DFT results

At the HSE06 ΔSCF on r2SCAN+rVV10 geometries level, a Zr atom (in C2H6NZr; bonded to N, and to 4 O of the surface) of the adsorbed product of the step O-H* + (O)2Zr(NMe2)2* → (O)3Zr(NMe2)* + HNMe2 (earlier: Zr(NMe2)4 binds at O-H and loses NMe2 as HNMe2, then the grafted group loses NMe2 as HNMe2 to another O-H) on hydroxylated monoclinic ZrO2(-111), with 4.5 bridging OH per nm² (coverage 0.75 per nm²) (remark: its lab check passed, but had no case like this; its calibration, in a metal, may not carry over; the product may have lower forms; less sure for a transition metal in a compound) shows a BE(Zr 3d5/2) relative to E_vac of the surface prior to adsorption (single-line experimental calibration) of 184.97 eV.

According to HSE06 ΔSCF on r2SCAN+rVV10 geometries, a Zr atom (bonded to 4 Cl, and to 3 O of the surface) of intact adsorbed ZrCl4 on hydroxylated MgO(111), with 13.1 bridging OH per nm² (coverage 1.09 per nm²) (remark: its lab check passed, but had no case like this; its calibration, in a metal, may not carry over; less sure for a transition metal in a compound) has a BE(Zr 3d5/2) relative to E_vac of the surface prior to adsorption (single-line experimental calibration) of 184.98 eV.